Simulation summary

* bare W(110), O atom (in CO; bonded to C) of reacted Mo(CO)6 (split into C5MoO5 (on W) and CO (on W)), coverage 0.88 per nm²: RPBE ΔSCF on r2SCAN+rVV10 geometries (remark: not checked against measurements; other products may be lower) O 1s binding energy plus the adsorbate-free surface's work function, minus the 1s binding energy of O bonded to C in gaseous hexacarbonylmolybdenum -3.93 eV
* amorphous In-Ga-Zn oxide (In:Ga:Zn = 1:1:4), O atom (neighbours Ga at 1.83 Å (which has 4 O), Zn at 1.98 Å (4 O), In at 2.14 Å (5 O)), defect-free, quenched sample 3: HSE06 ΔSCF on r2SCAN geometries (remark: not checked against measurements; a learned potential made the glass) core-electron binding energy shift ΔCEBE of O 1s from the O mean in the defect-free film -0.23 eV
* In-Ga-Zn oxide (amorphous, 5:1:3 metal atomic ratio), O atom (of a hydroxyl; neighbours In at 2.25 Å (which has 6 O), In at 2.33 Å (5 O), In at 2.42 Å (6 O); H at 0.988 Å; 0.99 Å from the defect) at interstitial H (charge -1; as a hydroxyl; nearest metals Zn at 2.6 Å, In at 2.8 Å, In at 2.9 Å, In at 3.1 Å and In at 3.1 Å): r2SCAN ΔSCF (remark: a learned potential made the glass; metals trap two of the electrons, and in HSE06 such forms are almost never as stable as charge +1; includes a lasting rearrangement of the glass; without the cell's charged background, about 0.2 eV higher per unit of positive charge) core-electron binding energy shift ΔCEBE of O 1s from the O mean in the defect-free film 0.44 eV
* amorphous In-Ga-Zn oxide (In:Ga:Zn = 1:3:6), O atom (of a hydroxyl; neighbours Ga at 1.89 Å (which has 3 O), Ga at 1.95 Å (4 O); H at 0.988 Å; 0.99 Å from the defect) at an O vacancy holding two H (charge +2; as one H on metal and a hydroxyl; the missing O was bonded to 1 Ga and 3 Zn; nearest metals Ga at 1.7 Å, Zn at 2.0 Å, Zn at 2.1 Å, Zn at 2.4 Å and Ga at 3.3 Å): HSE06 ΔSCF on r2SCAN geometries (remark: a learned potential made the glass; includes a lasting rearrangement of the glass; without the cell's charged background, about 0.2 eV higher per unit of positive charge) core-electron binding energy shift ΔCEBE of O 1s from the O mean in the defect-free film 1.96 eV
* hydroxylated monoclinic ZrO2(-111), with 4.5 bridging OH per nm², O atom (bonded to H and C, and to Zr of the surface; donating an H bond to O) of intact adsorbed HCOOH, coverage 0.75 per nm²: HSE06 ΔSCF on r2SCAN+rVV10 geometries (remark: not checked against measurements; at best metastable, as a reacted form is lower; a bond of the surface opens) BE(O 1s) − BE(O 1s of O bonded to H and C in gaseous HCOOH) -3.43 eV
* amorphous In-Ga-Zn oxide (In:Ga:Zn = 2:1:1), O atom (neighbours In at 2.09 Å (which has 5 O), In at 2.16 Å (6 O), Zn at 2.33 Å (5 O), In at 2.38 Å (6 O); 2.59 Å from the defect) at interstitial H (charge -1; as H on metal; nearest metals Ga at 1.6 Å, Zn at 2.4 Å, In at 2.7 Å, In at 3.3 Å and In at 3.3 Å): r2SCAN ΔSCF (remark: not checked against measurements; a learned potential made the glass; usually not the lowest form at this charge; without the cell's charged background, about 0.2 eV higher per unit of positive charge) core-electron binding energy shift ΔCEBE of O 1s from the O mean in the defect-free film -0.96 eV
* α-cristobalite SiO2(101) with 4.9 single silanols per nm², O atom (in a molecule with no bond to the surface; bonded to H and C; accepting 2 H bonds from O, donating an H bond to O) of intact adsorbed iPrOH, coverage 0.61 per nm²: HSE06 ΔSCF on r2SCAN+rVV10 geometries (remark: not checked against measurements) core-level O 1s binding-energy shift (relative to O bonded to H and C in gaseous iPrOH) 0.13 eV
* Al₂O₃/In-terminated InAs(001), O atom (bonded to 3 Al at 1.78 to 1.82 Å; 1.4 Å into the amorphous Al2O3 from the interface) in a stack: HSE06 ΔSCF (remark: atoms' shifts narrowly missed their lab check; one small model of the interface) oxygen 1s binding energy minus its average over the interior of the amorphous Al₂O₃ layer 0.14 eV